DFT results

r²SCAN predicts that a vacancy of In next to a vacancy of O in bixbyite In2O3 [Ia-3] (charge -1, on the In site with 6 O at 2.13 to 2.23 Å) (remark: such values missed their lab check, which had only other elements) has an initial-state In 3d core-level binding energy shift relative to the pristine crystal for an atom 4.1 Å from the defect center of -0.74 eV and an initial-state In 3d core-level binding energy shift relative to the pristine crystal for an atom 4.2 Å from the defect center of -0.82 eV.